First-principles data

formula, method, remark, result
boron calcium oxide glass (B0.67Ca0.33O1.335), r2SCAN+rVV10, a learned potential made the glass, density 2.601 g/cm³; Young's modulus 68.7 GPa; mean coordination of the cations 4.45; mean bond length 1.922 Å; formation energy -2.86 eV/atom
niobium lanthanum silicon oxide glass (Nb0.73La0.2Si0.07O2.265), r2SCAN+rVV10, a learned potential made the glass, density 4.741 g/cm³; Young's modulus 68.5 GPa; mean coordination of the cations 5.85; mean bond length 2.084 Å; formation energy -3.05 eV/atom
Si-doped HfO2 glass (8 cation % Si), r2SCAN+rVV10, a learned potential made the glass, density 8.826 g/cm³; Young's modulus 145 GPa; mean coordination of the cations 6.14; mean bond length 2.077 Å; formation energy -3.66 eV/atom
amorphous Ge36Se64, r2SCAN+rVV10, a learned potential made the glass, density 4.201 g/cm³; Young's modulus 17.4 GPa; mean coordination 2.71; mean bond length 2.386 Å; formation energy -0.198 eV/atom
amorphous Zr23.4Hf9.9La2.1O53.5N11, r2SCAN+rVV10, a learned potential made the glass, density 6.673 g/cm³; Young's modulus 144 GPa; mean coordination of the cations 6.22; mean bond length 2.153 Å; formation energy -3.32 eV/atom
"Ge-Se-As-Te glass (24 at.% Se, 17 at.% As and 9 at.% Te, balance Ge)", r2SCAN+rVV10, a learned potential made the glass, density 4.984 g/cm³; Young's modulus 37.1 GPa; mean coordination 3.17; mean bond length 2.510 Å; formation energy 0.00383 eV/atom
tantalum zirconium lead oxide glass (Ta0.44Zr0.37Pb0.19O2.03), r2SCAN+rVV10, a learned potential made the glass, density 7.200 g/cm³; Young's modulus 81.8 GPa; mean coordination of the cations 6.07; mean bond length 2.148 Å; formation energy -3.05 eV/atom
silicon strontium yttrium oxide glass (Si0.58Sr0.29Y0.13O1.645), r2SCAN+rVV10, a learned potential made the glass, density 3.439 g/cm³; Young's modulus 67.2 GPa; mean coordination of the cations 5.11; mean bond length 2.105 Å; formation energy -3.24 eV/atom
tantalum gallium oxide glass (Ta0.79Ga0.21O2.29), r2SCAN+rVV10, a learned potential made the glass, density 7.133 g/cm³; Young's modulus 90.6 GPa; mean coordination of the cations 5.48; mean bond length 1.954 Å; formation energy -2.85 eV/atom
amorphous Co67Si20B13, r2SCAN, a learned potential made the glass, density 7.569 g/cm³; mean coordination 12.0; mean bond length 2.434 Å; formation energy -0.103 eV/atom
"SiCaON glass (28.9 at.% Si, 15.6 at.% Ca, 19.4 at.% O and 36.1 at.% N)", r2SCAN+rVV10, a learned potential made the glass, density 2.933 g/cm³; Young's modulus 133 GPa; mean coordination of the cations 4.68; mean bond length 2.048 Å; formation energy -1.91 eV/atom
"SiYON glass (24.7 at.% Si, 15.8 at.% Y, 32.8 at.% O and 26.8 at.% N)", r2SCAN+rVV10, a learned potential made the glass, density 3.872 g/cm³; Young's modulus 132 GPa; mean coordination of the cations 4.91; mean bond length 2.029 Å; formation energy -2.44 eV/atom
gallium tin indium zinc oxide glass (Ga0.36Sn0.24In0.2Zn0.2O1.52), r2SCAN+rVV10, a learned potential made the glass, density 5.973 g/cm³; Young's modulus 110 GPa; mean coordination of the cations 5.03; mean bond length 2.019 Å; formation energy -1.82 eV/atom
amorphous Ta88Si12 oxide, r2SCAN+rVV10, a learned potential made the glass, density 6.818 g/cm³; Young's modulus 85.4 GPa; mean coordination of the cations 5.32; mean bond length 1.918 Å; formation energy -3.01 eV/atom
lanthanum magnesium hafnium zirconium oxide glass (La0.66Mg0.18Hf0.11Zr0.05O1.49), r2SCAN+rVV10, a learned potential made the glass, density 6.296 g/cm³; Young's modulus 95.7 GPa; mean coordination of the cations 6.27; mean bond length 2.356 Å; formation energy -3.57 eV/atom
"Se-Te-In glass (20 at.% Te and 8 at.% In, balance Se)", r2SCAN+rVV10, a learned potential made the glass, density 4.854 g/cm³; Young's modulus 15.9 GPa; mean coordination 2.38; mean bond length 2.550 Å; formation energy -0.0285 eV/atom
magnesium silicon yttrium oxide glass (Mg0.5Si0.36Y0.14O1.43), a learned potential, -, density 3.193 g/cm³; number density 81.13 atoms/nm³; mean coordination of the cations 4.839
"Te-Ge-As glass (27 at.% Ge and 12 at.% As, balance Te)", r2SCAN+rVV10, a learned potential made the glass, density 5.375 g/cm³; Young's modulus 23.2 GPa; mean coordination 2.70; mean bond length 2.652 Å; formation energy 0.0666 eV/atom
hafnium zirconium tantalum silicon oxide glass (Hf0.3Zr0.3Ta0.28Si0.12O2.14), r2SCAN+rVV10, a learned potential made the glass, density 6.910 g/cm³; Young's modulus 116 GPa; mean coordination of the cations 5.91; mean bond length 2.039 Å; formation energy -3.39 eV/atom
"ZrSrScON glass (22.2 at.% Zr, 16.5 at.% Sr, 2.5 at.% Sc, 47 at.% O and 11.8 at.% N)", r2SCAN+rVV10, a learned potential made the glass, density 4.851 g/cm³; Young's modulus 87.0 GPa; mean coordination of the cations 5.89; mean bond length 2.319 Å; formation energy -3.07 eV/atom
"Se-Ge-As-Si glass (16 at.% Ge, 9 at.% As and 7 at.% Si, balance Se)", r2SCAN+rVV10, a learned potential made the glass, density 3.979 g/cm³; Young's modulus 13.6 GPa; mean coordination 2.56; mean bond length 2.368 Å; formation energy -0.197 eV/atom
lanthanum zirconium hafnium silicon oxide glass (La0.47Zr0.3Hf0.15Si0.08O1.765), r2SCAN+rVV10, a learned potential made the glass, density 6.335 g/cm³; Young's modulus 109 GPa; mean coordination of the cations 6.55; mean bond length 2.300 Å; formation energy -3.70 eV/atom
amorphous Mo70Co30, r2SCAN, a learned potential made the glass, density 9.812 g/cm³; mean coordination 12.7; mean bond length 2.762 Å; formation energy 0.290 eV/atom
tin indium aluminum gallium oxide glass (Sn0.33In0.26Al0.24Ga0.17O1.665), r2SCAN+rVV10, a learned potential made the glass, density 5.839 g/cm³; Young's modulus 129 GPa; mean coordination of the cations 5.34; mean bond length 2.013 Å; formation energy -2.14 eV/atom
Si-Ge-O glass (cation ratio Si:Ge = 55:45), r2SCAN+rVV10, a learned potential made the glass, density 2.826 g/cm³; Young's modulus 54.8 GPa; mean coordination of the cations 4.00; mean bond length 1.677 Å; formation energy -2.41 eV/atom
amorphous Co75Si13B12, r2SCAN, a learned potential made the glass, density 7.950 g/cm³; mean coordination 12.1; mean bond length 2.440 Å; formation energy -0.0471 eV/atom
"Te-Ge-Ga glass (30 at.% Ge and 25 at.% Ga, balance Te)", r2SCAN+rVV10, a learned potential made the glass, density 5.367 g/cm³; Young's modulus 37.0 GPa; mean coordination 3.34; mean bond length 2.633 Å; formation energy -0.0928 eV/atom
amorphous Al58Zr31La11 oxide, r2SCAN+rVV10, a learned potential made the glass, density 4.427 g/cm³; Young's modulus 128 GPa; mean coordination of the cations 5.43; mean bond length 2.030 Å; formation energy -3.43 eV/atom
IZO glass (In:Zn = 77:23), r2SCAN+rVV10, a learned potential made the glass, density 6.667 g/cm³; Young's modulus 108 GPa; mean coordination of the cations 5.26; mean bond length 2.131 Å; formation energy -1.73 eV/atom
"SiCaZrON glass (23 at.% Si, 11.1 at.% Ca, 5.6 at.% Zr, 44.7 at.% O and 15.7 at.% N)", r2SCAN+rVV10, a learned potential made the glass, density 3.198 g/cm³; Young's modulus 92.2 GPa; mean coordination of the cations 4.86; mean bond length 2.019 Å; formation energy -2.66 eV/atom
"non-crystalline Ni-Y-Ta (24 at.% Y and 13 at.% Ta, balance Ni)", r2SCAN, a learned potential made the glass, density 8.559 g/cm³; mean bond length 2.786 Å; formation energy -0.217 eV/atom
zirconium lanthanum silicon aluminum oxide glass (Zr0.36La0.26Si0.26Al0.12O1.81), r2SCAN+rVV10, a learned potential made the glass, density 4.758 g/cm³; Young's modulus 98.0 GPa; mean coordination of the cations 5.74; mean bond length 2.135 Å; formation energy -3.47 eV/atom